First-principles data

1. reaction TiBr4* + H* → TiBr3* + HBr* on Si-terminated C54-TiSi2(111): rev-vdW-DF2 d(Ti–Br) at the transition state for the bond being cleaved 4.50 angstrom, length of the forming Br-H bond in the transition state 1.68 angstrom, absolute value of the transition-state imaginary frequency, frozen slab 208 cm⁻¹, Bader charge on the adsorbate in the transition state (net) -0.38 e, ΔZPE‡ (forward) -0.09 eV